Simulation summary

r²SCAN+D3(BJ) gives ZrSnS2Te2 (space group P-3m1) a unit cell dimension a of 3.863 Å and a unit-cell parameter c of 12.83 Å.
DFT (r2SCAN) predicts that Si on the As site (4-fold site) in yttrium copper arsenide (YCuAs₂) (space group C2/m) (1 out of 16) (remark: doubtful: the cells may differ in a second way, such as a distortion that only some of them made, so their differences needn't come from the stated change) has a unit cell dimension a of 5.488 Å and a b-axis length of 5.487 Å.
DFT (r2SCAN) predicts that Au on the Pt site in L12 Pt₃Ag (space group Pm3̄m) (1 out of 24) has a unit cell dimension a of 3.974 Å, an average distance from the impurity site to the 12 nearest atoms of 2.829 Å and a per-atom volume change ΔV/V_0 of 0.468 %.
DFT (r2SCAN) gives Co on the Pt site in intermetallic PtAl₅ (space group I4/mcm) (1 out of 4) a unit cell dimension a of 6.333 Å, a unit-cell parameter c of 9.807 Å, an average distance from the impurity site to the 10 nearest atoms of 2.520 Å and a per-atom volume change ΔV/V_0 of -2.145 %.
DFT (r2SCAN) predicts that ordered Zr₀.₈Ti₀.₂Zn (space group P4/mmm) has a unit cell dimension a of 3.279 Å, a unit-cell parameter c of 16.48 Å, a crystal density of 6.932 g/cm³, an average nearest-neighbour interatomic distance of 2.825 Å and a minimum distance between any two atoms of 2.725 Å.
DFT (r2SCAN) predicts that As on the S site (next to 3 Cr and 1 In) in breathing pyrochlore CuInCr₄S₈ (1 out of 16) has a unit cell dimension a of 10.12 Å, an average distance from the impurity site to the 4 nearest atoms of 2.484 Å and a per-atom volume change ΔV/V_0 of 0.625 %.
DFT (r2SCAN) predicts that intermetallic Sc₂RuSn (space group P4/mmm) has a unit cell dimension a of 3.282 Å, a unit-cell parameter c of 7.248 Å, a crystal density of 6.585 g/cm³, an average nearest-neighbour interatomic distance of 2.864 Å and a minimum distance between any two atoms of 2.775 Å.
DFT (r2SCAN) predicts that Y8Bi3SbTe4 (space group R-3m) has a unit cell dimension a of 8.829 Å and a unit-cell parameter c of 21.55 Å.
DFT (r2SCAN) predicts that Mg4ZnGa (space group P4/mmm) has a unit cell dimension a of 3.228 Å, a unit-cell parameter c of 11.29 Å, a crystal density of 3.281 g/cm³, an average nearest-neighbour interatomic distance of 2.855 Å and a minimum distance between any two atoms of 2.841 Å.
DFT (r2SCAN) gives barium copper antimonide (BaCu₂Sb₂) (space group P4/nmm) a unit cell dimension a of 4.687 Å and a unit-cell parameter c of 10.74 Å.
r²SCAN+D3(BJ) gives Hf2PtS5Se (space group P3m1) a unit cell dimension a of 3.610 Å and a unit-cell parameter c of 17.07 Å.
DFT-PBEsol predicts that Zn on the Pt site in L12 Fe₃Pt (x_Zn = 11.1%) has a unit cell dimension a of 3.663 Å, an average distance from the impurity site to the 12 nearest atoms of 2.556 Å and a per-atom volume change ΔV/V_0 of -0.809 %.